Calculated properties

## (101) face of alpha-cristobalite SiO₂ carrying 4.9 hydroxyls per square nanometre as single silanols, Hf atom (in C6H17HfN2Se; bonded to 2 N and Se, and to 2 O of the surface) of the adsorbed product of the step O-Hf(NEtMe)3* + H2Se → O-Hf(NEtMe)2(SeH)* + HNEtMe (earlier: Hf(NEtMe)4 binds at O-H and loses NEtMe as HNEtMe), adsorbate coverage of 0.61 per nm²
HSE06 ΔSCF on r²SCAN+rVV10 geometries results
remark: not checked against measurements; the product may have lower forms; less sure for a transition metal in a compound
shift in Hf 4f7/2 binding energy from that of Hf with 4 N nearest neighbours in Hf(NEtMe)4 vapour: 0.89 eV

## hydroxylated (1̄11) face of monoclinic-phase HfO₂ bearing 2.3 terminal and 2.3 bridging OH groups per square nanometer, surface Hf atom (bonded to 6 O, and to Cl of the adsorbate; 1.5 Å below the adsorbate-free surface's top heavy atom; one of 2 alike) beside intact adsorbed Si2Cl6, adsorbate coverage of 0.76 per nm²
PBEsol ΔSCF on r²SCAN+rVV10 geometries results
remark: its lab check passed, but had no case like this; partly dissociated, with a bond stretched by over 18%; at best metastable, as a reacted form is lower; less sure for a transition metal in a compound
Hf 4f7/2 BE shift from the substrate signal: 0.20 eV

## pristine anatase TiO₂(101), Hf atom (in C6H18HfN3; bonded to 3 N, and to 3 O of the surface) of the adsorbed product of the step Hf(NMe2)4 → Hf(NMe2)3* + NMe2*, adsorbate coverage of 0.86 per nm²
r²SCAN ΔSCF on r²SCAN+rVV10 geometries results
remark: not checked against measurements; the product may have lower forms; less sure for a transition metal in a compound
change in hafnium 4f7/2 binding energy from Hf bound to 4 N in tetrakis(dimethylamino)hafnium gas: 1.56 eV
initial-state part of the Hf 4f7/2 shift (relative to Hf bonded to 4 N in gaseous Hf(NMe2)4): 2.70 eV
final-state (screening) part of the Hf 4f7/2 shift (relative to Hf bonded to 4 N in gaseous Hf(NMe2)4): -1.14 eV

## a-Si₃N₄ with 4.3 NH₂/nm² and 4.3 NH/nm², Hf atom (bonded to 4 F, and to 2 N of the surface) of intact adsorbed HfF4, adsorbate coverage of 0.86 per nm²
PBEsol ΔSCF on r²SCAN+rVV10 geometries results
remark: not checked against measurements; one small patch, and a learned potential made the glass; the surface is metastable, as it has a lower form; less sure for a transition metal in a compound
shift in Hf 4f7/2 core ionisation energy relative to hafnium attached to 4 F in HfF₄ gas: -4.07 eV

## bare Ir(111), Hf atom (bonded to 3 N and 5 C) of intact adsorbed HfCp(NMe2)3, coverage 0.98 per nm²
PBEsol ΔSCF on r²SCAN+rVV10 geometries results
remark: not checked against measurements; less sure for a transition metal in a compound
core-level Hf 4f7/2 binding-energy shift (relative to Hf bonded to 3 N and 5 C in gaseous HfCp(NMe2)3, after adding the adsorbate-free surface's work function): 1.18 eV

## bare Mo(110) slab, Hf atom (bonded to 4 F, and to Mo of the surface) of intact adsorbed HfF4, adsorbate coverage of 0.89 per nm²
PBEsol ΔSCF on r²SCAN+rVV10 geometries results
remark: not checked against measurements; less sure for a transition metal in a compound
hafnium 4f7/2 core-electron binding energy shift (ΔCEBE) from Hf bonded to 4 F in gaseous HfF₄, after addition of the work function of the surface without adsorbate: -4.51 eV

## bare TiN(100), Hf atom (bonded to 4 I, and to N of the surface) of intact adsorbed HfI4, coverage 0.86 per nm²
RPBE ΔSCF on r²SCAN+rVV10 geometries results
remark: not checked against measurements; less sure for a transition metal in a compound
hafnium 4f7/2 core-electron binding energy shift (ΔCEBE) from Hf bonded to 4 I in gaseous HfI₄, after addition of the work function of the surface without adsorbate: -4.73 eV

## hydroxylated monoclinic ZrO₂(1̄11) surface (4.5 bridging OH/nm²), Hf atom (in Cl3Hf; bonded to 3 Cl, and to 3 O of the surface) of the adsorbed product of the step O-H* + HfCl4 → O-HfCl3* + HCl, adsorbate coverage of 0.75 per nm²
HSE06 ΔSCF on r²SCAN+rVV10 geometries results
remark: not checked against measurements; the product may have lower forms; less sure for a transition metal in a compound
shift in Hf 4f7/2 core ionisation energy relative to hafnium attached to 4 Cl in HfCl₄ gas: -2.89 eV